Simulation summary

[RPBE//rev-vdW-DF2] the reaction NH3* → NH2* + H* on Rh(111) precovered with 9.9 CO per nm², 1.01 nm² cell (remark: not checked against measurements): ΔEr (each adsorbed species calculated separately) = 1.10 eV
[RPBE//rev-vdW-DF2] scission of SiH3CH3* into CH3* and SiH3* on Si-terminated TiSi2 (111) in the C54 structure, precovered with 1.7 C6H6 per nm², 1.82 nm² cell (remark: not checked against measurements; an adsorbed state may be short-lived): ΔEr (each adsorbed species calculated separately) = 0.10 eV
[RPBE//rev-vdW-DF2] reaction Ni(dmap)* + H* → Ni* + Hdmap* on Ni/Si-terminated NiSi(010) (axes b < a < c), Hdmap: 1-dimethylamino-2-propanol, dmap: 1-dimethylamino-2-propoxide (remark: this method puts whole depositions too far uphill): ΔEr (each adsorbed species calculated separately) = 1.52 eV
[RPBE//r2SCAN+rVV10] Ti(0001) with 7.6 F per nm² on its terrace, etch step *TiF2 + *F → TiF3(g) (the Ti is an adatom, and takes F from the terrace), 1.19 nm² cell (remark: not checked against measurements; its electronic state is in doubt; r2SCAN+rVV10's magnetism here may be an artefact; the open-shell product is less sure): ΔE to the separated products = 2.55 eV, desorption energy of the gaseous reaction product = 1.99 eV